Ca2Al2O5 in Ima2
functional: diffusion Monte Carlo on cohesion (with LDA's fixed nodes)
cohesive energy by diffusion Monte Carlo: 6.08 eV per atom

alpha-Zr2N2S
functional: diffusion Monte Carlo on cohesion (with LDA's fixed nodes)
cohesive energy by diffusion Monte Carlo: 6.87 eV per atom

TeO2 in Fdd2
functional: diffusion Monte Carlo on cohesion (with LDA's fixed nodes)
cohesive energy by diffusion Monte Carlo: 3.47 eV per atom
experimental value: TeO2 (P41212): cohesive energy = 241.8 kcal/mol

ScHSe in P-6m2
functional: diffusion Monte Carlo on cohesion (with LDA's fixed nodes)
cohesive energy by diffusion Monte Carlo: 4.30 eV per atom

BeZr6I12 in R-3
functional: diffusion Monte Carlo on cohesion (with LDA's fixed nodes)
cohesive energy by diffusion Monte Carlo: 3.77 eV per atom

As2Se2S in R-3m
functional: diffusion Monte Carlo on cohesion (with LDA's fixed nodes)
cohesive energy by diffusion Monte Carlo: 2.74 eV per atom

chalcopyrite MgSiP2 in I-42d
functional: diffusion Monte Carlo on cohesion (with LDA's fixed nodes)
cohesive energy by diffusion Monte Carlo: 3.77 eV per atom

Na2MgI4 in Pnma
functional: diffusion Monte Carlo on cohesion (with LDA's fixed nodes)
cohesive energy by diffusion Monte Carlo: 2.72 eV per atom

BeZr2O2N2 in P2_12_12
functional: diffusion Monte Carlo on cohesion (with LDA's fixed nodes)
cohesive energy by diffusion Monte Carlo: 6.80 eV per atom

CaBe2P2 in P-3m1
functional: diffusion Monte Carlo on cohesion (with LDA's fixed nodes)
cohesive energy by diffusion Monte Carlo: 3.85 eV per atom

BaSb2O4 in C2/c
functional: diffusion Monte Carlo on cohesion (with LDA's fixed nodes)
cohesive energy by diffusion Monte Carlo: 4.54 eV per atom

calcite (CaCO3)
functional: diffusion Monte Carlo on cohesion (with LDA's fixed nodes)
cohesive energy by diffusion Monte Carlo: 6.00 eV per atom
experimental value: cohesive energy = 2849.3 kJ/mol, or 5.9062 eV per atom (298.15 K, enthalpy of atomisation at 298 K)

o-B6Se
functional: diffusion Monte Carlo on cohesion (with LDA's fixed nodes)
cohesive energy by diffusion Monte Carlo: 5.72 eV per atom